DFT results

| crystal | space group | system | theory | remark | result |
|---|---|---|---|---|---|
| hydroxylated monoclinic HfO2(-111), with 2.3 terminal OH and 2.3 bridging OH per nm² | - | Hf atom (bonded to 3 N and 5 C) of intact adsorbed HfCp(NMe2)3, coverage 0.76 per nm² | HSE06 ΔSCF on r2SCAN+rVV10 geometries | its lab check passed, but had no case like this; less sure for a transition metal in a compound | Hf 4f7/2 binding energy shift relative to the substrate peak -0.12 eV |
| threefold-coordinated Si atom (two Si neighbors, one O neighbor, one dangling bond) near the substrate interface in Si(001)/SiO2/HfO2 model 2 | - | 0.6 Å into the Si from interface 4, the lower (001) face of Si against SiO2 | HSE06 | one site in one model; this method failed its lab check | effective correlation energy U for defect charge q = 0 0.93 eV |
| 4H-carborundum | - | fluorine substituting for carbon (F_{C}), on the quasi-cubic site of C, net spin 0 μB at charge +3 and 1 μB at charge +2, in a metastable form at charge +3 | DD-r2SCAN | one charge is never the lowest (negative U) | transition level ε(3+/2+) measured from the VBM 1.30 eV; transition level ε(3+/2+) measured down from the CBM 2.20 eV |
| a-SiO2 with 4.1 F atoms/nm² | - | etch step (*O)SiF3 + HF(g) + NH3(g) → *OH + NH3(g) + SiF4(g) (HF breaking the last Si-O back bond, with NH3 as the proton's relay; once the site has reacted with 1 HF), at the Si that starts bonded to F at 1.56, F at 1.57, F at 1.57 and O at 1.61 Å, whose 1.61 Å bond breaks, 1.45 nm² cell | HSE06-D3(BJ)//r2SCAN+rVV10 with a CCSD(T) cluster correction | not checked against measurements; one patch of a glass that a learned potential made; one site of one small amorphous model; the surface is metastable, as it has a lower form | reaction energy from separated reactants to separated products -0.19 eV; reaction energy before product desorption (relative to isolated reactants) -1.18 eV; energy cost of releasing both volatile products from the surface into the gas phase 0.98 eV |
| the gas-phase reaction Al(iPr-amd)(CH3)2 → Al(CH3)2 + iPr-amd | - | iPr-amd: N,N'-diisopropylacetamidinate | r2SCAN-D4//PBE0-D3(BJ) | not checked against measurements | 298 K enthalpy of reaction 483.8 kJ/mol |
| α-AlF3(01-12) with a single AlF3 ad-unit | - | reaction Al(acac)2* + F* → AlF(acac)2(g) at the added Al atom (originally bonded to 5 F), 1.92 nm² cell | ωB97M-V//r2SCAN+rVV10 | not checked against measurements; a state may be metastable | energy required for desorption of the etch product 3.71 eV |
| fluorite-type cobalt disilicide | - | phosphorus substituting for cobalt (P_{Co}) | r²SCAN | not checked against measurements | trace of the relaxation volume tensor 6.5 Å^3; rate of change of formation energy with (001) in-plane biaxial tensile strain -64 meV/%; ∂E_form/∂ε for [100] uniaxial loading with free lateral relaxation, tensile strain positive -20 meV/% |
| single Cs atom on free-standing ML 1H-MoS2 with a pair of nearest-neighbour vacant S columns | - | - | r2SCAN+rVV10 | this method missed its lab check | E_bind at the most favourable binding site, free-atom reference, positive when bound 3.56 eV; saddle-point energy for passing through, measured from the free-atom limit 2.21 eV; lowest-energy-site energy with respect to bulk cesium -2.79 eV; energy at the through-sheet saddle point with respect to bulk cesium 2.99 eV; ΔE_min (ref. adatom on pristine sheet) -1.39 eV; energy difference between the penetration transition state and an adatom on the pristine sheet, positive if the transition state is higher 4.39 eV |
| gas-phase reaction WHBr3 → WBr2 + HBr | - | - | PBE0-D3(BJ) | - | transition-state imaginary wavenumber (magnitude) 516 cm-1; length of the W-H bond being cleaved at the first-order saddle point 2.624 angstrom; length of the W-Br bond being cleaved at the first-order saddle point 2.677 angstrom; Br···H separation in the TS structure for the nascent bond 1.450 angstrom |
| R3m-phase InGaZnO4 doped on the Ga site at Si/(Si + Ga) = 25 at.% (3.1×10²¹ Si atoms/cm³) | - | crystal with Ga and Zn in separate layers, periodic array of neutral dopants, at the undoped r2SCAN lattice, no spin-orbit coupling | TASK on r2SCAN geometries | not checked against measurements; the Fermi level is uncertain | Fermi level position above the CBM 1.803 eV |
| red copper oxide | Pn-3m | fluorine interstitial (F_{i}) | HSE06 | - | distance between F and its nearest neighbor Cu in the 0 charge state 1.89 angstrom; distance between F and its nearest neighbor Cu in the -1 charge state 2.09 angstrom |
| CO2_ad on the Si termination of tetragonal MoSi2(112) already bearing O adatoms at an areal density of 7.3 nm⁻² | - | 1.24 nm² cell | rev-vdW-DF2 | this method missed its lab check on clean surfaces; the surface itself rearranges; the layer rearranges into a lower form than its reference; the layer has a lower arrangement that the search missed; may include a further rebuilding of the surface | adsorption energy (negative values indicate binding) -1.83 eV; coverage-induced change in adsorption energy from the clean surface (positive if weaker) -0.99 eV |
| the reaction AlH(CH3)2* + IrF6* → AlH(CH3)2F* + IrF5* on Al/Ir-terminated IrAl(110) | - | - | optB88-vdW//rev-vdW-DF2 | the same calculation in rev-vdW-DF2 missed its lab check; a bond is so stretched that an adsorbate may be little more than its pieces; the surface itself rearranges; the barrier may be far too high, as the path may not begin at the reactant's lowest pose; the saddle is mainly another motion than the bond's breaking; further bonds break past the saddle | ΔE‡ from the separately adsorbed reactants 0.84 eV |
| reaction Pt(MeCp)(CH3)3(g) + 2 SiH3Cl(g) → PtSi(s) + cyclo[C(CH2)CHCHCHCH](g) + SiCl2(g) + 3/2 C2H4(g) + 5 H2(g) | - | - | optB88-vdW//rev-vdW-DF2 | this method missed its lab check, putting depositions too far uphill | electronic energy change of the reaction, ΔE 1.46 eV; free energy of reaction, ΔG_r, at 200 °C and a partial pressure of 1 bar for each gas -2.40 eV; free energy of reaction, ΔG_r, at 300 °C and a partial pressure of 1 bar for each gas -3.07 eV; free energy of reaction, ΔG_r, at 400 °C and a partial pressure of 1 bar for each gas -3.74 eV |
| carbon dangling bond (C on a top-layer Si site, with three C neighbors) near the interface between SiO2 and the polar faces of 4H-SiC (model 4) | - | 0.9 Å into the 4H-SiC from interface 1, the Si face, (0001), of 4H-SiC against SiO2, total charge 0, reaction: C-H → bare C + H in a nearby bond | HSE06 + transition-state theory with a kT/h prefactor | one path at one site in one model; the products have a lower arrangement; this method missed its lab check | log10(k_rev/s⁻¹) with zero-point energy correction at 125 °C 0.5; log10(k_rev/s⁻¹) with zero-point energy correction at 400 °C 5.8 |
| ZrCl4 on bare tetragonal rutile SnO2(110) | - | coverage 0.78 per nm², intact | r2SCAN+rVV10 | partly dissociated, with a bond stretched by over 18%; at best metastable, as a reacted form is lower in r2SCAN+rVV10 | adsorbate net charge from Bader analysis 0.09 e; vacuum-level change caused by the adsorbate 0.56 eV |
| a vacancy of N at the 180° domain wall on (11-20) in wurtzite AlN | - | the armchair inversion boundary, charge +1, one defect per 107 Å² of wall, wall moving held flat | r2SCAN on r2SCAN+rVV10 geometries | not checked against measurements; uncorrected for its images' field, which can attract the wall | barrier to the wall stepping through the defect in the more favourable direction 1.838 eV; E_a for the wall step through the defect, harder direction 1.838 eV; overall energy barrier for the domain wall to pass the defect, easier direction 2.280 eV; overall barrier to wall passage through the defect, higher-barrier direction 2.305 eV |
| Ge-doped InAs (F-43m, 5.6×10²⁰ cm⁻³, 3.12% of As sites substituted) | - | periodic array of neutral dopants, at the undoped r2SCAN+rVV10 lattice, no spin-orbit coupling | LAK on r2SCAN geometries | not checked against measurements | energy of the VBM above the Fermi level for the undoped host at the same hole concentration, assuming rigid bands 0.176 eV; g(E_F) of the undoped host in the rigid-band model at equal hole concentration 4.9e+21 per eV per cm³ |
| amorphous In-Ga-Zn oxide (In:Ga:Zn = 3:1:2) | - | O atom (bonded to 3 In and 1 Zn; 3.38 Å from the defect) at interstitial H (charge -1; as a hydroxyl; nearest metals Zn at 2.2 Å, In at 2.4 Å, In at 2.6 Å, In at 2.7 Å and Ga at 3.0 Å) | r²SCAN | not checked against measurements; a learned potential made the glass; metals trap two of the electrons, and in HSE06 such forms are almost never as stable as charge +1; without the cell's charged background, about 0.2 eV higher per unit of positive charge; with the core hole its sign may differ | O 1s XPS binding energy shift (initial-state approximation) referenced to the mean of all O sites in the defect-free film -0.22 eV; O 1s binding energy shift without final-state effects, relative to the same atom in the absence of the defect -0.17 eV |
| clean (110)-oriented GaP surface | - | reaction Mg(C5H5)2(g) → MgC5H5* + C5H5* (dissociative adsorption; MgC5H5 goes to the P atom and C5H5 to the Ga atom) at two bonded surface atoms (bare Ga and bare P), 1.25 nm² cell | ωB97M-V//r2SCAN+rVV10 | not checked against measurements | energy of adsorption before reaction, with negative values for bound states -1.28 eV; energy of the product relative to the separated reactants -0.69 eV |
| reaction BH2(PH3)(g) → BH(PH3)(g) + H(g) | - | - | PBE0-D3(BJ)//ωB97X-D3(BJ) | not checked against measurements | D_0 4.05 eV |
| one added water molecule (whole or as two hydroxyls) in amorphous In-Ga oxide (In:Ga = 3:1) | - | at a site beside a void where it rests at charge 0 as two hydroxyls, with O bonded to In at 2.08 Å, In at 2.18 Å, and O bonded to Ga at 2.02 Å, In at 2.11 Å, Fermi level at the conduction band minimum, against water vapour | HISS | a learned potential made the glass; not checked against measurements, and a related check on crystals missed; without dispersion; one site in one model | E_form, charge state 0 -0.65 eV |
| B in-diffusion at Al/Sc-terminated Al3Sc(111) | - | 1.1 B atoms/nm², from its most stable site on the surface to that up to 2.15 Å deep | RPBE on rescaled rev-vdW-DF2 geometries | not checked against measurements | overall barrier height excluding zero-point energy 0.82 eV |
| amorphous indium gallium oxide with an atomic In:Ga ratio of 1:2 | - | O atom (bonded to 3 Ga; to 1 In and 2 Ga without the defect; 2.08 Å from the defect) at an O vacancy (charge +2; the missing O was bonded to 4 Ga; nearest metals Ga at 2.1 Å, Ga at 2.1 Å, Ga at 2.1 Å, Ga at 2.2 Å and Ga at 3.3 Å) | r²SCAN | such values missed their lab check; a learned potential made the glass | ¹⁷O quadrupole coupling C_Q (eQV_zz/h) 4.39 MHz; η (EFG) 0.59 |
| amorphous 2:3:1 indium-gallium-zinc oxide | - | In atom (neighbours O at 2.10, 2.15, 2.20, 2.21, 2.21 and 2.31 Å; nearest metal Ga at 2.88 Å; 4.53 Å from the defect) at an O vacancy (charge +1; the missing O was bonded to 2 In and 1 Ga; nearest metals Ga at 1.6 Å, In at 2.5 Å, In at 2.6 Å, Zn at 2.9 Å and Ga at 2.9 Å) | HSE06 on r2SCAN geometries | a learned potential made the glass; this form is never the stable one in HSE06 | s-like net spin within the atom's PAW radius 0.003 electrons; on-site p spin magnetisation within the PAW radius 0.001 electrons; n_d↑ − n_d↓ in the atom's PAW sphere 0.000 electrons |
| Al at the Σ9 (221)[1-10] symmetric tilt grain boundary in fcc Ir | - | substituting for Ir 3.7 Å from the boundary plane, one solute atom per 0.89 nm² | r²SCAN | this method missed its lab check | solute segregation energy, referenced to a substitutional site in bulk Ir (negative values favour segregation) -0.15 eV |
| Ni_Rh in RhAl(110) (Al/Rh-terminated, site depth 0.2 Å) | - | - | rev-vdW-DF2 | - | h_Ni above the clean-surface top atomic plane -0.26 angstrom; deviation of the nickel atom from the regular lattice position 0.07 angstrom; Ni–Al NN distance 2.44 angstrom; Ni–Rh NN distance 2.88 angstrom; net charge on nickel (Bader partitioning) -1.06 e; largest host-lattice atomic displacement u_max 0.04 angstrom |
| the aqueous cleavage of the Ge-Si bond of Ge(SiH3)3-SiH3 (a cluster model of SiGe) by OH⁻ | - | 3 further explicit waters, etchant at 1 mol/L, direct path with no adduct | r2SCAN-D4/SMD//B3LYP-D4 | this method missed its lab check; in ωB97M-V/SMD it lies below a neighboring minimum, so is no barrier from that side | Gibbs energy at 25 °C of transition state 1 (Ge–O formation with Ge–Si scission) with respect to the infinitely separated reactants 122.5 kJ/mol |
| third transition state in the aqueous cleavage of the Si-N bond of Si(NH2)2(OH)-NH2 (a cluster model of silicon nitride) by acid hydrolysis with H3O⁺ | - | 3 further explicit waters, etchant at 1 mol/L, associative path; at this point: Si-N breaks | B3LYP-D4/C-PCM | - | Si–N distance to the leaving group 2.934 angstrom; imaginary frequency magnitude 126 cm-1 |
| LaF3(0001) | - | reaction LaBr3* → La vacancy + LaBr3(g) at a top La atom (originally bonded to 9 F), 1.33 nm² cell | ωB97M-V//r2SCAN+rVV10 | not checked against measurements | energy required for desorption of the etch product 7.27 eV |
| the gas-phase reaction AlH2(NEt2) → AlH2(NHEt) + C2H4 | - | - | CCSD(T)//PBE0-D3(BJ) | not checked against measurements | molar enthalpy of reaction, Δ_rH_m, at 298 K 68.1 kJ/mol |
| reaction MgH(OH)(g) + e⁻ → Mg(OH)⁻(g) + H(g) | - | - | ωB97M-V//ωB97X-D3(BJ) | not checked against measurements | thermochemical onset at 0 K 1.89 eV |